{"formula": "cobalt nickel boride Co2NiB", "sg": "#5", "xc": "GGA-PBEsol", "lattice parameter along the a axis [Å]": 11.82, "b lattice parameter [Å]": 4.101, "c-axis length [Å]": 8.355}
{"formula": "Zr-Co-Pt compound ZrCoPt2", "sg": "#123", "case": "substitutional Cu on the Pt site (CuPt), 1 out of 16", "xc": "r²SCAN", "lattice parameter along the a axis [Å]": 3.909, "c-axis length [Å]": 3.971, "doped-site bond distance d_avg, averaged over the 12 nearest neighbours [Å]": 2.761, "relative variation of the volume per atom [%]": -0.702}
{"formula": "Mg14GaSn", "sg": "P4/mmm", "xc": "r²SCAN", "lattice parameter along the a axis [Å]": 6.277, "c-axis length [Å]": 8.928}
{"formula": "BiSeBr", "case": "substitutional As on the Se site (AsSe) in a sheet, 1 out of 12", "xc": "r²SCAN", "lattice parameter along the a axis [Å]": 4.156, "vertical height h between the lowest and highest atoms [Å]": 3.496, "doped-site bond distance d_avg, averaged over the 3 nearest neighbours [Å]": 2.810, "change in the in-plane area per atom [%]": 0.061}
{"formula": "zirconium titanium chromium nitride Zr2Ti3CrN6", "sg": "#2", "case": "substitutional Hf on the Zr site (HfZr), 1 out of 4", "xc": "r²SCAN", "lattice parameter along the a axis [Å]": 3.085, "b lattice parameter [Å]": 5.301, "c-axis length [Å]": 8.092, "doped-site bond distance d_avg, averaged over the 6 nearest neighbours [Å]": 2.207, "relative variation of the volume per atom [%]": -0.287}
{"formula": "Pd-Ni compound Pd3Ni4", "sg": "#160", "case": "substitutional Mn on the Ni site (MnNi) (site 4 of 4), 25% Mn-doped", "xc": "GGA-PBEsol", "lattice parameter along the a axis [Å]": 2.660, "c-axis length [Å]": 43.79, "doped-site bond distance d_avg, averaged over the 12 nearest neighbours [Å]": 2.609, "relative variation of the volume per atom [%]": 2.918}
{"formula": "2H-NbS2", "case": "substitutional Sc on the Nb site (ScNb), 25% Sc-doped", "xc": "r2SCAN+D3(BJ)", "lattice parameter along the a axis [Å]": 3.404, "c-axis length [Å]": 11.47, "doped-site bond distance d_avg, averaged over the 6 nearest neighbours [Å]": 2.473, "relative variation of the volume per atom [%]": 0.109}
{"formula": "spinel MnFe2O4", "sg": "#227", "case": "substitutional Pt on the Fe site (PtFe), 1 out of 8", "xc": "r²SCAN", "lattice parameter along the a axis [Å]": 8.601, "doped-site bond distance d_avg, averaged over the 6 nearest neighbours [Å]": 2.033, "relative variation of the volume per atom [%]": 0.984}
{"formula": "L21 ScPd2In", "case": "substitutional Au on the Pd site (AuPd), 1 out of 16", "xc": "r²SCAN", "lattice parameter along the a axis [Å]": 6.545, "doped-site bond distance d_avg, averaged over the 8 nearest neighbours [Å]": 2.860, "relative variation of the volume per atom [%]": 0.586}
{"formula": "Al8As5Sb3", "sg": "#1", "case": "substitutional Ge on the Sb site (GeSb) (site 3 of 3), 1 out of 6", "xc": "r²SCAN", "lattice parameter along the a axis [Å]": 4.061, "b lattice parameter [Å]": 9.322, "c-axis length [Å]": 10.96, "doped-site bond distance d_avg, averaged over the 4 nearest neighbours [Å]": 2.465, "relative variation of the volume per atom [%]": -1.498}
{"formula": "1T-PtSe2", "case": "substitutional Ta on the Pt site (TaPt), 1 out of 18", "xc": "r2SCAN+rVV10", "lattice parameter along the a axis [Å]": 3.704, "c-axis length [Å]": 5.432, "doped-site bond distance d_avg, averaged over the 6 nearest neighbours [Å]": 2.608, "relative variation of the volume per atom [%]": 2.082}
{"formula": "Ti-Au compound TiAu2", "sg": "#139", "case": "substitutional Mg on the Au site (MgAu), 5.56% Mg-doped", "xc": "GGA-PBEsol", "lattice parameter along the a axis [Å]": 3.413, "c-axis length [Å]": 8.514, "doped-site bond distance d_avg, averaged over the 10 nearest neighbours [Å]": 2.822, "relative variation of the volume per atom [%]": 0.509}